Computed values

formula, system, functional, remark, result
the gas-phase abstraction MoOCl4 + H → MoOCl3 + HCl, -, PW6B95-D3(BJ)//ωB97X-D3(BJ), the same calculation in ωB97M-V missed its lab check on transition metals' reaction enthalpies, reaction enthalpy at 298 K -229.1 kJ/mol
ligand redistribution AlF3(g) + AlH3(g) → AlHF2(g) + AlH2F(g), -, r2SCAN-D4//ωB97X-D3(BJ), not checked against measurements, reaction enthalpy at 298 K -21.8 kJ/mol
gas-phase reaction RuCpEt(CO)2 → RuCpH(CO)2 + C2H4, -, PBE0-D3(BJ), not checked against measurements, reaction enthalpy at 298 K 72.5 kJ/mol; reaction entropy at 298 K and 1 bar 156 J/(mol K)
gas-phase reaction SiMe3(OMe) + NH3 → SiMe2(NH2)(OMe) + CH4, -, ωB97M(2)//PBE0-D3(BJ), -, reaction enthalpy at 298 K -67.7 kJ/mol
gas-phase reaction SiCl3(CH2CH2CH3) + Si(O)(OSiH3)3 → SiCl3(CH2CHCH3) + Si(OH)(OSiH3)3, "second reactant: a molecular model of a non-bridging oxygen, which is an Si-O radical; surface modeled: silica", ωB97M-V//ωB97X-D3(BJ), not checked against measurements, reaction enthalpy at 298 K -104.1 kJ/mol; Gibbs energy of reaction at 100 °C and 1 bar -111.2 kJ/mol; Gibbs energy of reaction at 200 °C and 1 bar -113.6 kJ/mol; Gibbs energy of reaction at 300 °C and 1 bar -116.2 kJ/mol; Gibbs energy of reaction at 400 °C and 1 bar -119.0 kJ/mol
gas-phase reaction TiCl4 + HF → TiFCl3 + HCl, -, ωB97M-V//PBE0-D3(BJ), not checked against measurements, reaction enthalpy at 298 K -28.1 kJ/mol; Gibbs energy of reaction at 298 K and 1 bar -32 kJ/mol; Gibbs energy of reaction at 500 K and 1 bar -35 kJ/mol; Gibbs energy of reaction at 700 K and 1 bar -39 kJ/mol
the gas-phase reaction SiH2I2 → SiHI + HI, -, RPBE//PBE0-D3(BJ), not checked against measurements, reaction enthalpy at 298 K 223.2 kJ/mol
gas-phase reaction Ge(OtBu)4 + H2S → Ge(OtBu)3(SH) + tBuOH, -, PBE0-D3(BJ), not checked against measurements, reaction enthalpy at 298 K -4.0 kJ/mol; reaction entropy at 298 K and 1 bar 54 J/(mol K)
gas-phase abstraction reaction of InCl3 with SiCl3 to give InCl2 and SiCl4, -, PW6B95-D3(BJ)//ωB97X-D3(BJ), -, reaction enthalpy at 298 K -99.7 kJ/mol
gas-phase reaction Al(dmap)Cl2 → AlCl2 + dmap, dmap: 1-dimethylamino-2-propoxide, PBE0-D3(BJ), not checked against measurements, reaction enthalpy at 298 K 566.9 kJ/mol; reaction entropy at 298 K and 1 bar 216 J/(mol K)
gas-phase reaction MoOF4 + SiF(OH)(OSiH3)2 → Mo(OSiF(OSiH3)2)(OH)F4, second reactant: a molecular model of a silanol beside a fluoride; surface modeled: silica, r2SCAN-D4//ωB97X-D3(BJ), not checked against measurements, reaction enthalpy at 298 K -0.6 kJ/mol
gas-phase reaction In(NEtMe)3 → In(NHMe)(NEtMe)2 + C2H4, -, PBE0-D3(BJ), not checked against measurements, reaction enthalpy at 298 K 93.0 kJ/mol; reaction entropy at 298 K and 1 bar 175 J/(mol K)
the gas-phase reaction SiF3N(CH3)2 → SiF3NCH3 + CH3, -, ωB97M(2)//PBE0-D3(BJ), -, reaction enthalpy at 298 K 379.4 kJ/mol
gas-phase reaction WO2I2 → WOI2 + O, -, RPBE//PBE0-D3(BJ), not checked against measurements, reaction enthalpy at 298 K 686.2 kJ/mol
the gas-phase reaction ZnCl(NEt2) → ZnHCl + EtN=CHMe, -, CCSD(T)//PBE0-D3(BJ), not checked against measurements, reaction enthalpy at 298 K 96.3 kJ/mol
gas-phase reaction AlBr2I → AlBrI + Br, -, ωB97M(2)//PBE0-D3(BJ), not checked against measurements, reaction enthalpy at 298 K 404.4 kJ/mol
gas-phase reaction WOI2 → WI2 + O, -, r2SCAN-D4//PBE0-D3(BJ), not checked against measurements, reaction enthalpy at 298 K 744.5 kJ/mol
gas-phase reaction SnH3(NEtMe) → SnH2 + HNEtMe, -, PBE0-D3(BJ), not checked against measurements, reaction enthalpy at 298 K 65.6 kJ/mol; reaction entropy at 298 K and 1 bar 156 J/(mol K)
the gas-phase abstraction PtCl2(CO)2 + SiH3 → PtCl(CO)2 + SiH3Cl, -, PW6B95-D3(BJ)//ωB97X-D3(BJ), the same calculation in ωB97M-V missed its lab check on transition metals' reaction enthalpies; strong spin-orbit coupling is left out, reaction enthalpy at 298 K -135.6 kJ/mol
the gas-phase silylation SiH3N(CH3)2 + SiH4 → CH3N(CH3)SiH2SiH3 + H2, -, ωB97M-V//ωB97X-D3(BJ), not checked against measurements, reaction enthalpy at 298 K 21.6 kJ/mol; Gibbs energy of reaction at 100 °C and 1 bar 26.9 kJ/mol; Gibbs energy of reaction at 200 °C and 1 bar 28.3 kJ/mol; Gibbs energy of reaction at 300 °C and 1 bar 29.2 kJ/mol; Gibbs energy of reaction at 400 °C and 1 bar 30.0 kJ/mol
gas-phase reaction WF6 + Si(NH2)(OSiH3)3 → W(NHSi(OSiH3)3)F5 + HF, second reactant: a molecular model of an amino group on oxide; surface modeled: silicon oxynitride, r2SCAN-D4//ωB97X-D3(BJ), not checked against measurements, reaction enthalpy at 298 K 48.7 kJ/mol
the gas-phase reaction In(OiPr)3 + H2O → In(OH)(OiPr)2 + iPrOH, -, r2SCAN-D4//PBE0-D3(BJ), not checked against measurements, reaction enthalpy at 298 K 7.6 kJ/mol
gas-phase reaction Sb(NMe2)3 + H2O → Sb(NMe2)2(OH) + HNMe2, -, r2SCAN-D4//PBE0-D3(BJ), not checked against measurements, reaction enthalpy at 298 K -31.1 kJ/mol
the gas-phase reaction SiI3OC(CH3)(CHC(CH3)(O)) → SiIOC(CH3)(CHC(CH3)(O)) + I2, -, r2SCAN-D4//PBE0-D3(BJ), not checked against measurements, reaction enthalpy at 298 K 197.1 kJ/mol